Formula & Space group & Case & Method & Result \\
\hline
Hf$_4$NH$_5$ & R-3m, no. 166 & - & r²SCAN & modulus of elasticity in shear 40 GPa; Young's modulus 112 GPa \\
Rh$_6$Sn$_5$Bi & P-6, no. 174 & - & r²SCAN & calculated band gap 0.00 eV \\
ZnMn$_3$O$_4$ & I-42m, no. 121 & - & r2SCAN+U & maximum local magnetic moment 3.99 Bohr magnetons; volume magnetization μ$_{0M}$ 0.00 T; E(lowest non-FM order) − E(FM) -129 meV per magnetic atom \\
4H-InN & - & (10-10) surface & r²SCAN & surface energy γ 1.60 J m-2 \\
antiperovskite Mg$_3$BiN & - & temperature: 600, bands: hse06, carriers: holes, doping: 19 & phonons at Γ and the response to a field (r2SCAN+rVV10) & relative permittivity ε$_r$ (static, AMSET input) 26.1; effective polar-optical-phonon (POP) energy 42 meV \\
TiBeSi & Pnma, no. 62 & spin-orbit: if heavy & r²SCAN & ρ(300 K) for 8 nm × 8 nm wire (r2SCAN, SOC-corrected where applicable) 38.7 micro-ohm cm \\
Li$_2$NiIr$_2$Zn & Amm2, no. 38 & (100) surface, spin-unpolarized & r²SCAN & electron work function 2.77 eV \\
ilmenite-type NiTiO$_3$ & - & - & r2SCAN+DMFT at 600 K with no U on the anions & photon energy at α = 5 × 10⁴ cm⁻¹ for an insulator in DMFT 3.2 eV; DMFT solar absorptance of a 200 nm film 4 %; DMFT absorption coefficient at 633 nm 0.0 per μm; 633 nm optical reflectivity within DMFT 17 %; PM-state gap in the DMFT optical-response calculation 3.1 eV \\
Cu$_3$TaTe$_3$Se & R3m, no. 160 & temperature: 600, bands: hse06, carriers: electrons, doping: 19 & AMSET without the carriers' screening of phonons (r2SCAN's bands fitted to HSE06's, with spin-orbit coupling) & electron mobility at 600 K (AMSET) 30 cm² V⁻¹ s⁻¹; AMSET electron mobility along the second-best axis at 600 K 29 cm² V⁻¹ s⁻¹; Fröhlich scattering fraction for electrons in the impurity-free crystal at 600 K 62 %; Fröhlich scattering rate for electrons in the pristine material at 600 K 25.6 per ps; AMSET carrier mobility at an n-type doping level of 10¹⁹ cm⁻³ and T = 600 K 18 cm² V⁻¹ s⁻¹; electrical conductivity at an electron concentration of 10¹⁹ cm⁻³ and 600 K (AMSET) 28 S/cm \\
ThRuAsO & P4/nmm, no. 129 & (114) surface & r²SCAN & surface energy γ 1.29 J m-2 \\
Hf$_6$O$_2$N & P-31m, no. 162 & - & r2SCAN, intrinsic part, bands filled at 300 K & σ$_{SH}$ (r2SCAN) -466 ħ/e S/cm; collinear spin Hall conductivity from r2SCAN with spins parallel to the spin current 98 ħ/e S/cm \\
Zn$_2$GeO$_4$ & P4$_1$22, no. 91 & wavelength: 266, thickness: 1200, diameter: 40, bias: 3, gap: HSE06, bands: semilocal & a photodiode's simulation (drift-diffusion, with HSE06's gap and AMSET on r2SCAN's bands) & photodiode 3 dB bandwidth 12.31 GHz; quantum efficiency under 266 nm illumination 97 %; bandwidth × quantum efficiency 11.91 GHz; J$_{sat}$ 2368.6 A/cm² \\
Mg4V2O9 & P-3c1 & - & r²SCAN & net magnetization 0.00 μB per atom \\
BiTiF7 & P21 & (001) surface & r²SCAN & surface energy γ 0.17 J m-2 \\
Ir2Pt & Pnma & - & r²SCAN & R(58.4 nm) from TDDFT 30.3 %; R(30.4 nm) from TDDFT 3.52 %; inverse absorption coefficient α⁻¹ at 58.4 nm from time-dependent density functional theory 3.4 nm; inverse absorption coefficient α⁻¹ at 30.4 nm from time-dependent density functional theory 11.2 nm \\
AuO & P42/mmc & - & r²SCAN & atomic volume 15.1 Å^3/atom \\
Hf$_2$TiRhIr$_2$BiSb$_2$ & I-4m2, no. 119 & - & Meep, on r2SCAN with the gap of HSE06 & 365 nm extinction ratio as a wire-grid polarizer 57.8 dB; wire-grid polarizer transmittance at 365 nm 58 % \\
Na$_2$LiP$_7$ & P-1, no. 2 & temperature: 300 & r²SCAN & c-axis κ$_{lat}$ at room temperature from first-principles Boltzmann transport (r²SCAN) 0.51 W/mK \\
MnFeNi$_6$ & P4/mmm, no. 123 & - & r²SCAN & ρ$_{0λ}$ 10.1 10⁻¹⁶ Ω m²; resistivity–mean free path product along the most favorable axis 10.1 10⁻¹⁶ Ω m²; ρ$_{0λ}$ along the worst transport axis 10.1 10⁻¹⁶ Ω m²; current spin polarization (I$_{maj}$ − I$_{min}$)/(I$_{maj}$ + I$_{min}$) 67 % \\
CaAlTiN$_3$ & Cc, no. 9 & (010) surface & GGA-PBEsol & ionization potential 4.19 eV \\
Ag$_3$Cu$_8$AuO$_6$ & P-1, no. 2 & - & r2SCAN+U & calculated band gap 0.92 eV \\
AlNbO$_3$ & P-6m2, no. 187 & - & r²SCAN & bulk elastic modulus 250 GPa \\
Nb$_2$Ge & Pmmn, no. 59 & - & r²SCAN & modulus of elasticity in shear 66 GPa; Young's modulus 177 GPa \\
Cu2MgO4 & Fd-3m & - & r²SCAN & density 5.01 g/cc; cohesion energy 4.25 eV atom⁻¹ \\
La$_4$In$_3$ & I4/mmm, no. 139 & - & r²SCAN & atomic volume 32.4 Å^3/atom \\
BeZn$_8$As$_6$ & Pmma, no. 51 & - & HSE & calculated band gap 0.59 eV \\
Cs$_2$Hg$_2$ZnSiSe$_6$ & C2/c, no. 15 & - & r²SCAN & modulus of elasticity in shear 11 GPa; Young's modulus 29 GPa \\
Ca$_3$As$_2$O$_6$ & P2$_1$/c, no. 14 & temperature: 300 & r²SCAN & c-axis κ$_{lat}$ at room temperature from first-principles Boltzmann transport (r²SCAN) 1.29 W/mK \\
Co2Pt & Cmcm & (010) surface & r²SCAN & electron work function 4.97 eV \\
Li$_2$IrSi$_3$ & P6$_3$/mmc, no. 194 & - & r2SCAN+rVV10 & density 5.73 g/cc; energy relative to the most stable decomposition products -23 meV per atom; cohesion energy 4.71 eV atom⁻¹; DOS(E$_F$) 0.24 per eV per atom \\
V2BS & P63/mmc & spin-orbit: if heavy & r²SCAN & phonon-limited resistivity at room temperature along the most conductive direction (r2SCAN, with any spin-orbit correction) 17.46 micro-ohm cm; r2SCAN electrical resistivity anisotropy ratio (max/min, including any SOC correction) 1.44; Ziman resistivity ρ$_e$-ph at T = 77 K (r²SCAN plus SOC correction, if any) 1.54 micro-ohm cm; r2SCAN phonon-limited temperature coefficient of resistivity α at room temperature with any correction for spin-orbit coupling 0.430 % per K; Drude momentum relaxation time of electrons at room temperature in r2SCAN, with any spin-orbit coupling correction included 12.3 fs; Drude plasma frequency from r2SCAN, SOC-corrected where applicable 4.26 eV \\
Cs$_4$Si$_4$Te$_3$Se$_7$ & P2$_1$3, no. 198 & - & r2SCAN+rVV10 & heat of formation -0.85 eV atom⁻¹ \\